Task: estimate the rigid-ion Morse (force field) result for ilmenite-type magnesium metagermanate.
Answer: minimum optical phonon frequency ω_min at the Γ point (imaginary modes negative) 201.7 cm-1

Q: What does SevenNet-l3i5 (machine-learned potential) give for Ba4Zr3PbO12 in Im-3m?
A: The minimum optical phonon frequency ω_min at the Γ point (imaginary modes negative) is 27.53 cm-1.

Task: estimate the PET-OMAD-S (machine-learned potential) result for triclinic Mg₂ScWS₃O₃ in P1, no. 1.
Answer: minimum optical phonon frequency ω_min at the Γ point (imaginary modes negative) 116.4 cm-1

Task: estimate the GGA-PBEsol result for monoclinic BiSbTe₃ in P2₁/m, no. 11.
Answer: minimum optical phonon frequency ω_min at the Γ point (imaginary modes negative) 27.23 cm-1

Task: estimate the GGA-PBEsol result for rhombohedral AuSiAs in R3m, no. 160.
Answer: minimum optical phonon frequency ω_min at the Γ point (imaginary modes negative) 76.76 cm-1

Task: estimate the HSE result for monoclinic SrGeN₂O₈ in C2/m, no. 12.
Answer: minimum optical phonon frequency ω_min at the Γ point (imaginary modes negative) -29.55 cm-1

Task: estimate the GGA-PBEsol result for triclinic Mg₂Cd₂SeS₃ in P1, no. 1.
Answer: minimum optical phonon frequency ω_min at the Γ point (imaginary modes negative) 38.38 cm-1, one-third of the trace of the high-frequency dielectric tensor 5.707 and direction-averaged n(0) 2.389

Experiment gives unstrained SiC (2H, P63mc) an electronic permittivity of 6.51 (in the basal plane) and a refractive index of 2.6686 (at 500 nm).
Q: What does GGA-PBEsol give for 2H-carborundum in P6₃mc, no. 186 (+4.5% shear strain between [1-100] and [11-20])?
A: The minimum optical phonon frequency ω_min at the Γ point (imaginary modes negative) is 249.6 cm-1, the one-third of the trace of the high-frequency dielectric tensor is 7.171 and the direction-averaged n(0) is 2.678.

Task: estimate the r²SCAN result for hexagonal YPt in P6₃/mmc, no. 194.
Answer: minimum optical phonon frequency ω_min at the Γ point (imaginary modes negative) 104.2 cm-1

Q: What does GGA-PBEsol give for orthorhombic BaSr₃AsGe₃ in Pmm2, no. 25?
A: The minimum optical phonon frequency ω_min at the Γ point (imaginary modes negative) is 39.23 cm-1.

Q: What does GGA-PBEsol give for tetragonal InGe₂Sb in I4̄2d, no. 122?
A: The minimum optical phonon frequency ω_min at the Γ point (imaginary modes negative) is 42.48 cm-1.

Task: estimate the GGA-PBEsol result for monoclinic LaYMo₂N₆ in Pm, no. 6 (+1.2% uniaxial strain along [001]).
Answer: minimum optical phonon frequency ω_min at the Γ point (imaginary modes negative) 51.21 cm-1